{"formula": "a shorted capacitor of polar (Pca21) Hf0.5Zr0.5O2 (001) between Ti-ended TiN(111) electrodes", "case": "8 cation planes thick, ordered alloy, rock-salt TiN strained to fit the film, single domain, polarization counted from cubic fluorite, with Ga in place of all the outermost cations and 1/2 O removed for each outermost cation at its top interface, polarized away from the top interface", "xc": "PBEsol with a finer k-mesh on r2SCAN+rVV10 geometries", "remark": "the same calculation in HSE06 missed its lab check; an interface reacted; the film became distorted at an interface", "Φ_n (P pointing away from the interface) [eV]": 1.93, "electron injection barrier at the electrode to which the polarization points [eV]": 0.27, "depth of the valence-band maximum below the electrode Fermi level (P away from the interface) [eV]": 2.14, "p-type SBH (polarization into the interface) [eV]": 3.80}